1. wurtzite AlN co-doped with Zn (16.7% of cation sites) and Zr (16.7% of cation sites), (0001) thin film under -2% biaxial strain, one quasirandom Al$_{32}$Zn$_{8}$Zr$_{8}$N$_{48}$ supercell: DFT (PBEsol) (remark: the same calculation in r2SCAN+rVV10 missed its lab check) thickness-extensional coupling factor squared, k_t² 7.4 %
2. HfF$_{4}$ in the amorphous phase, reaction Hf(hfac)* + F* + Hhfac(g) → Hf(hfac)2* + HF(g) at a top Hf atom (originally bonded to 6 F), 1.39 nm^2 surface supercell: RPBE//r2SCAN+rVV10 (remark: not checked against measurements; a state may be metastable; one site of one small amorphous model) ligand uptake energy (negative = exothermic) 1.80 eV